Simulation summary

TaHf<sub>3</sub>SiGe (space group Aem2, no. 39) was studied in optB86b-vdW (remark: doubtful: it includes the strain energy of another functional's geometry), where its ΔE<sub>f</sub> equals -0.6 eV/atom. A freestanding sheet of GaBNP (space group C2/m, no. 12) (layer count 1) was studied in r2SCAN+D3(BJ), where its E<sub>vac</sub> − E<sub>CBM</sub> equals 3.9 eV. Within LDA, a neutral In vacancy (site 1 of 2) in InGa2PAs2 (space group P3m1) (36-atom cell, from the pure elements) (remark: doubtful: it includes the strain energy of another functional's geometry) is found to have a formation enthalpy of 2.3 eV. Within HSE12, a (100) slab of Ni<sub>12</sub>Co<sub>5</sub>Fe (space group Cmmm, no. 65) (slab thickness = 10.4 Å) (remark: doubtful: it includes the strain energy of another functional's geometry) is found to have a surface formation energy of 1.0 J m-2. A (100) slab of Pd<sub>2</sub>Pt<sub>5</sub>Mg (space group I4/mmm, no. 139) (slab thickness = 7.8 Å) was studied in r2SCAN+SOC, where its vacuum work function equals 5.0 eV. Within HSE06, a vanadium-for-Ag substitution in InAgSe<sub>2</sub> (space group R-3m, no. 166) (1-in-7 replacement) (remark: doubtful: the moment doesn't fit the electron count, so bands are partly filled on this k-mesh) is found to have a computed energy of the lowest unoccupied state relative to the highest occupied state of 0.000 eV, a total spin magnetic moment of the cell of 3 Bohr magnetons and a largest single-site spin moment (m<sub>max</sub>) of 2.748 Bohr magnetons. A neutral Pt-on-Cu antisite in PtPd4Cu4 (space group I4/mmm) (27-atom cell, from the pure elements) was studied in SOGGA (remark: doubtful: it includes the strain energy of another functional's geometry), where its formation enthalpy equals 0.0 eV. Al<sub>4</sub>AgCu<sub>3</sub>O<sub>8</sub> (space group R-3m, no. 166) was studied in HSE06, where its computed band gap equals 3.3 eV. A (10-10) slab of Al<sub>4</sub>PtSi (space group R-3m, no. 166) (slab thickness = 4.9 Å) was studied in HSE06, where its average DOS within approximately ±0.2 eV of the Fermi level equals 0.144 states/eV per atom. Within HSE06, a neutral Al antisite on the Zn site (Al<sub>Zn</sub>) (12-fold site) in AlZn<sub>2</sub>Au<sub>2</sub> (space group P2/c, no. 13) (supercell size: 30 atoms) is found to have an average DOS within approximately ±0.4 eV of the Fermi level of 0.238 states/eV per atom. Within r2SCAN+SOC, the (100) surface of SrCa2Zn2 (space group I4/mmm) (9.8 Å film) (remark: doubtful: it includes the strain energy of another functional's geometry) is found to have a surface formation energy of 0.5 J m-2. A Ga-for-Al substitution (Ga<sub>Al</sub>) in AlNi<sub>4</sub>Fe<sub>3</sub> (space group C2/m, no. 12) (1-in-4 replacement) was studied in PBEsol, where its average DOS within approximately ±0.4 eV of the Fermi level equals 0.834 states/eV per atom, its spin polarization near the Fermi level equals -42.85 %, its total spin magnetic moment of the cell equals 35.93 Bohr magnetons and its largest single-site spin moment (m<sub>max</sub>) equals 2.511 Bohr magnetons. TaWMo2Ru2Pt2 (space group Cmmm) was studied in PBEsol, where its average DOS within approximately ±0.4 eV of the Fermi level equals 0.661 states/eV per atom and its ΔE<sub>mix</sub> vs. Pmmm WMoRuPt and Pmmm TaMoRuPt equals -2.465 meV/atom. Within HSE06, a (010) slab of Pd<sub>3</sub>Te<sub>2</sub> (space group Ibam, no. 72) (slab thickness = 10.9 Å) is found to have an average DOS within approximately ±0.2 eV of the Fermi level of 0.511 states/eV per atom. A (100) slab of AlHg<sub>2</sub>AgS<sub>4</sub> (space group I-42m, no. 121) (slab thickness = 11.5 Å) was studied in HSE06, where its avg. NN distance r<sub>NN</sub> equals 2.330 angstrom, its distance between the top and bottom atomic planes of the slab equals 11.82 angstrom and its shortest interatomic distance equals 2.221 angstrom. Within PBEsol, AgCuF6 (space group R-3) is found to have a lowest ω<sub>opt</sub>(Γ) (< 0 if imaginary) of 86.34 cm-1.